DFT results

Calculations on BiTl2Rb (Fm-3m, no. 225) with PW91 yield an electronic density of states near the Fermi level (within about 0.2 eV) of 0.182 states/eV per atom and a ⟨vF⟩ of 5.660 10⁵ m/s.
Calculations on TaO2F (P4_2/mmc, no. 131) (at 3 GPa) with GGA-PBE (remark: doubtful) yield a hole effective mass (harmonic mean over directions) of 2.148 mₑ.
With PBE+D3(BJ), we obtain for CrBr2 (C2/m, no. 12) (remark: not the ground state) a formation energy per atom of -0.84 eV atom⁻¹. In the lab, CrBr2 (C2/m) shows a formation enthalpy of -72.2 kcal/mol (monoclinic, 298 K).
With LAK, we obtain for D022 VAl3 (I4/mmm) a ⟨vF⟩ of 2.271 10⁵ m/s.
With WC, we obtain for HfN (P6_3/mmc, no. 194) (+1.6% [0001] uniaxial strain) an electronic density of states near the Fermi level (within about 0.2 eV) of 0.282 states/eV per atom, an E(ε) − E(0) of 4.781 meV/atom and a σ (uniaxial, tension positive) of 8.374 GPa.
Calculations on W4S5Se3 (P3m1, no. 156) ((0001)-plane biaxial strain: -1%) with PET-MAD-S 1.6+D3(BJ) (machine-learned potential) yield an E(ε) − E(0) of 3.441 meV/atom and a mean in-plane stress σ∥ (positive = tensile) of -2.937 GPa.
Calculations on AlYScN3 (P3m1, no. 156) with GGA-PBE yield a formation energy per atom of -1.48 eV atom⁻¹.
Calculations on AgNi (R-3m, no. 166) ((11-20)-plane biaxial strain: +2%) with SevenNet-l3i5 (machine-learned potential) yield a cell volume per atom of 15.0 Å^3/atom.
With GGA-PBE, we obtain for h-FeLuO3 (P6_3cm, no. 185) (-0.8% [0001] uniaxial strain) a magnetic moment per atom of 0.82 μB per atom. When unstrained FeLuO3 (orthoferrite, Pnma) is measured, the saturation moment per atom is 0.0108 μB (in a saturating field, weak ferromagnetic moment of canted antiferromagnet).
Calculations on Ti2ZrHfO8 (Pmmm, no. 47) ((001)-plane biaxial strain: +1%) with GGA-PBE yield a calculated Eg^dir of 1.882 eV.
Calculations on rhombohedral AlBiO3 (R3c, no. 161) (relaxed from R3c) with WC (remark: doubtful: it includes the strain energy of another functional's geometry) yield an energy difference ΔE with respect to the Pm-3m phase of -44.68 meV/atom.
Calculations on Al4PN3 (Cm, no. 8) with MACE-MPA-0 (machine-learned potential) yield a formation energy per atom of -1.03 eV atom⁻¹.